Computed values

With DFT (r2SCAN), we obtain for Nd2TiO5 (Pnma) a density-of-states mass of conduction electrons of 4.9 m_0, an effective density of states in the conduction band at room temperature of 2.7e+20 cm^-3, an energy distance from the lowest conduction band to the next of 0.00 eV, an effective mass of a hole (m*_h) of 2.7 m_0, a DOS effective mass m*_DOS (holes) of 8.0 m_0 and an effective density of states at the valence band edge at room temperature of 5.7e+20 cm^-3.
Calculations on Tl2AgBiF6 (C2/m) with DFT (r2SCAN) yield a density-of-states mass of conduction electrons of 2.6 m_0, an effective density of states in the conduction band at room temperature of 1.1e+20 cm^-3, an energy distance from the lowest conduction band to the next of 0.62 eV, an effective mass of a hole (m*_h) of 1.2 m_0, a DOS effective mass m*_DOS (holes) of 1.4 m_0 and an effective density of states at the valence band edge at room temperature of 4.1e+19 cm^-3.
With r2SCAN+U+rVV10, we obtain for TlBaMnCl5 (C2/c) a density-of-states mass of conduction electrons of 3.7 m_0, an effective density of states in the conduction band at room temperature of 1.8e+20 cm^-3, an energy difference from the first conduction band to the next with the same spin of 0.06 eV, an effective mass of a hole (m*_h) of 4.8 m_0, a DOS effective mass m*_DOS (holes) of 9.7 m_0 and an effective density of states at the valence band edge at room temperature of 7.6e+20 cm^-3.
Calculations on Na2InAlF6 (R3) with DFT (r2SCAN) yield a density-of-states mass of conduction electrons of 0.91 m_0, an effective density of states in the conduction band at room temperature of 2.2e+19 cm^-3, an energy distance from the lowest conduction band to the next of 2.15 eV, an effective mass of a hole (m*_h) of 5.8 m_0, a DOS effective mass m*_DOS (holes) of 18 m_0 and an effective density of states at the valence band edge at room temperature of 2e+21 cm^-3.